Calculated properties

Pb4MnSe4Te in I-4 by r²SCAN => volume 30.4 Å³ per atom
Cu3VSe2Te2 in Cmm2, P1 order by MACE-MPA-0 (machine-learned potential) => volume 24.5 Å³ per atom